B3LYP-D4/C-PCM run on second intermediate in the aqueous cleavage of the Sc-O bond of Sc(OH)2(H2O)-OSi(OH)3 (a cluster model of a silicate of Sc) by HF with H3O⁺, 3 further explicit waters, etchant at 1 mol/L, its parts already together, a path on which the metal first binds the new group; at this point: with the bond whole and a new group other than water on the metal finished: length of the Sc–O bond to the leaving group = 2.290 Å, new Sc–F bond length = 1.912 Å, angle between the newly formed bond and the leaving-group bond = 173 °
B3LYP-D4/C-PCM run on intermediate that forms as HCl cleaves the Sc–O bond of an aqueous ScCl2(H2O)-OSc(OH)2(H2O) cluster representing Sc2O3, 3 further explicit waters, etchant at 1 mol/L, its parts already together, a path on which the metal first binds the new group; at this point: with the bond whole and a new group other than water on the metal finished: length of the Sc–O bond to the leaving group = 2.095 Å
ωB97X-D3(BJ) run on reactant complex of the gas-phase protolysis Sc(acac)3 + HCl → Sc(acac)2Cl + Hacac, singlet; Hacac: acetylacetone (enol), acac: acetylacetonate finished: interatomic distance R(Sc-O) for the bond cleaved during the reaction = 2.09 Å, Mayer bond index of the Sc-O bond that the reaction cleaves = 0.80, interatomic distance R(H-Cl) for the bond cleaved during the reaction = 1.31 Å, Mayer bond index of the H-Cl bond that the reaction cleaves = 0.90, Sc–Cl distance (bond formed in the reaction) = 4.38 Å, Sc-Cl MBO (bond formed on reaction) = 0.03